Calculations on Nb₄CN₃ (space group Pm3̄m, No. 221) with SevenNet-l3i5 (machine-learned potential) (remark: without LO-TO splitting) yield a highest optical phonon frequency at Γ of 499 cm^-1.

With PET-OMat-S (machine-learned potential), we obtain for BaLa₃Sb₃S (space group P6̄m2, No. 187) (remark: without LO-TO splitting) a highest optical phonon frequency at Γ of 251 cm^-1.